DFT-PBEsol gives Pt3Cu2 [R-3m] a wavenumber of the lowest-lying optical phonon at the Brillouin zone centre (negative if imaginary) of 47.21 cm⁻¹.
r2SCAN+D3(BJ) predicts that zirconium tungstate (ZrW2O8) [P-3m1] has a wavenumber of the lowest-lying optical phonon at the Brillouin zone centre (negative if imaginary) of 27.80 cm⁻¹.
MACE-MPA-0 (machine-learned potential) predicts that CoAgAl [I4mm] has a wavenumber of the lowest-lying optical phonon at the Brillouin zone centre (negative if imaginary) of 105.4 cm⁻¹.
DFT-PBEsol gives SrRuPb2O6 [P21/c] a wavenumber of the lowest-lying optical phonon at the Brillouin zone centre (negative if imaginary) of 50.12 cm⁻¹.
DFT-PBEsol predicts that PdNi3GeSi [P3m1] has a wavenumber of the lowest-lying optical phonon at the Brillouin zone centre (negative if imaginary) of 102.7 cm⁻¹.
DFT-PBEsol predicts that Mg2Sc2Zr [I4/mmm] has a wavenumber of the lowest-lying optical phonon at the Brillouin zone centre (negative if imaginary) of 120.5 cm⁻¹.
DFT-PBEsol gives TiCuSn4 [P4/mcc] a wavenumber of the lowest-lying optical phonon at the Brillouin zone centre (negative if imaginary) of 61.15 cm⁻¹.
PET-OMat-S (machine-learned potential) gives HfTa3C2As2 [P3m1] a wavenumber of the lowest-lying optical phonon at the Brillouin zone centre (negative if imaginary) of 78.36 cm⁻¹.